Calculated properties

La2Sc2Sb2P in I4/mmm
functional: r²SCAN+rVV10
plasma frequency ω_p: 2.77 eV
root-mean-square Fermi velocity: 3.14 ×10⁵ m/s
ρλ: 21.7 ×10⁻¹⁶ Ω m²
ω_p,min: 2.31 eV
maximum plasma frequency: 2.97 eV
best-axis ρλ: 19.2 ×10⁻¹⁶ Ω m²